First-principles data

According to DFT-LDA, YLuSi2O7 (C2) has a formation energy per atom of -3.61 eV/atom.
According to vdW-DF, CdSn₄Te₅ (I4, No. 79) has a formation energy per atom of -0.32 eV/atom.
At the PET-MAD-S 1.6 (machine-learned potential) level, Ga4AlN3Sb2 (R3m) shows a formation energy per atom of -0.41 eV/atom.
At the DFT (r2SCAN) level, Cl₄K₂Te (I4/mmm, No. 139) shows a formation energy per atom of -1.53 eV/atom.